{"compound": "first transition state in the aqueous oxidation of the Si-Si bond of Si(OSiH3)3-SiH3 (a cluster model of silicon under its native oxide) by peracetic acid", "system": "3 further explicit waters, etchant at 1 mol/L, multistep oxidation; at this point: Si-O forms and H transfer", "method": "B3LYP-D4/C-PCM", "Si-Si distance (bond to the leaving group) [Å]": 2.335, "magnitude of the imaginary frequency [cm-1]": 218, "Si-O distance (forming bond) [Å]": 2.157, "angle between the forming bond and the bond to the leaving group [degrees]": 86}
{"compound": "clean (110) surface of tungsten", "system": "reaction Mo(CO)6 → Mo(CO)5* + CO* at a full inhibitor layer of ethanol (bound by EtOH → C2H5O* + ½ H2; 6.7 per nm²), less one molecule per cell,, 1.48 nm² periodic slab, gas held at 10 Pa", "method": "transition-state theory on optB88-vdW//r2SCAN+rVV10", "remark": "not checked against measurements; from a constrained structure, not a true saddle; other bonds change too; the inhibitors move aside, over an unknown barrier; the reference layer relaxed to a lower form; the top may be a constrained point on the way into the layer; with estimated vibrations", "log10 of the reverse rate constant in s⁻¹ (250 °C)": -16.6}
{"compound": "gas-phase reaction MgCp2(AsH3) → MgCp2 + AsH3", "method": "PBE0-D3(BJ)", "remark": "not checked against measurements; a ligand is only loosely held", "bond dissociation enthalpy at 298 K [kJ/mol]": 7.1, "reaction entropy at 298 K and 1 bar [J/(mol K)]": 86}
{"compound": "electron-induced heterolysis HfO(OH) → HfO⁺ + OH⁻ in the gas phase", "method": "CCSD(T)//ωB97X-D3(BJ)", "remark": "not checked against measurements", "thermochemical threshold energy at 0 K [eV]": 10.67}
{"compound": "wurtzite AlN with La on 8.33% of the cation sites", "system": "(0001) film at +2% biaxial strain, one quasi-random Al44La4N48 cell, uniform polarization reversal through the layered hexagonal structure", "method": "LDA", "remark": "not checked against measurements", "switching barrier [meV per formula unit]": 290.5, "energy of the reversed state relative to the start, with the dopants left in place [meV per formula unit]": 1.0, "spontaneous polarization (half the charge switched along c) [μC/cm²]": 118.0}
{"compound": "a-GaZnO (Ga:Zn = 5:1)", "system": "O atom (bonded to 2 Ga and 1 Zn; 3.75 Å from the defect) at interstitial H (charge +1; as a hydroxyl; nearest metals Ga at 2.4 Å, Zn at 2.4 Å, Ga at 2.6 Å, Ga at 3.1 Å and Ga at 3.2 Å)", "method": "HSE06 on r2SCAN geometries", "remark": "such values missed their lab check; a learned potential made the glass", "quadrupole coupling C_Q of ¹⁷O [MHz]": 5.54}
{"compound": "gaseous SiOI⁺", "system": "singlet, cation of: iodooxosilicon", "method": "ωB97X-D3(BJ)", "zero-point energy [eV]": 0.132}
{"compound": "Co(NH2)⁺ + Cl + 2e⁻ channel in electron ionization of gaseous CoCl(NH2)", "method": "B2GP-PLYP-D3(BJ)//ωB97X-D3(BJ)", "remark": "not checked against measurements; an electronic state is unsure", "thermochemical threshold energy at 0 K [eV]": 11.80}